DFT results

vacuum-separated ZrO2 (101) slab containing 6 cation planes and constructed from the tetragonal structure (space group P42/nmc), indexed on a 3.6 × 3.6 × 5.2 Å cell, with 2 H2O taken up on each face, doped with 2 N for O and 1 O vacancy per 45 Å² cell, dopants in the outermost cation layer
functional: LDA on r2SCAN+rVV10 geometries
remark: the same calculation in r2SCAN+rVV10 missed its lab check
segregation energy from the film's middle (negative if favorable): -1.736 eV per N